Simulation summary

| Formula | Space group | Case | Functional | Remark | Result |
|---|---|---|---|---|---|
| Na3As-type Rb3As | P63/mmc | - | PBEsol+D3 | - | volume per atom 40.5 Å³/atom |
| WMoO6 | - | sheet, +0.8% biaxial strain in its plane | r²SCAN | doubtful | VBM depth below vacuum 8.64 eV |
| Si5C | P3m1 | - | GGA-PBEsol | - | computed band gap 0.00 eV |
| CoAgAl | P3m1 | - | LDA | - | DOS near E_F (about ±0.2 eV) 0.831 states/eV per atom; average Fermi velocity 3.015 10⁵ m/s; spin polarization P close to the Fermi level -44.37 %; largest on-site spin moment 0.984 Bohr magnetons |
| CSi3 | R-3m | - | GGA-PBE | - | DOS near E_F (about ±0.2 eV) 0.204 states/eV per atom |
| HfTiMo2Si4 | Pmm2 | - | rev-vdW-DF2 | - | DOS near E_F (about ±0.2 eV) 0.531 states/eV per atom |
| K2NaGaP2 | Ibam | -1.5% uniaxial deformation along [010] | revPBE | - | computed direct band gap 1.530 eV |
| KBiZr2O6 | Pmm2 | - | SevenNet-0 (machine-learned potential) | - | E_f -2.59 eV atom⁻¹ |